Calculated properties

1. CaMg6Y2 (space group P6/mmm, No. 191), (11-20) face, film 13.5 angstroms in thickness: HSE06 N(E) within ~0.2 eV of EF 0.851 states/eV per atom
2. UIr2Si2 (space group I4/mmm, No. 139), V_{U}×, 30-atom cell, μi = μi(pure element): SOGGA11 (remark: doubtful: it includes the strain energy of another functional's geometry) ΔEf 1.50 eV
3. Co2NiAl3 (space group P3m1, No. 156), (11-20) face, film 5.4 angstroms in thickness: EAM (force field) E_surf 2.43 J/m^2
4. Ta2RhNi8 (space group P-1): r2SCAN V/N 11.9 Å³/atom
5. Pt3Cu2 (space group P4/m, No. 83), (110) face, film 17.2 angstroms in thickness: r2SCAN+SOC (remark: doubtful: it includes the strain energy of another functional's geometry) E_surf 2.08 J/m^2
6. Li2BaCaP2 (space group P-3m1, No. 164), (11-20) face, film 4.4 angstroms in thickness: HSE06 ionisation energy 3.31 eV
7. InGeTe3 (space group R-3), sheet, 1 layer: r2SCAN+D3(BJ) computed lowest direct bandgap 1.332 eV
8. ScIn2N3 (space group Immm), (010) surface, 11.6 Å film: HSE06 ionisation energy 4.52 eV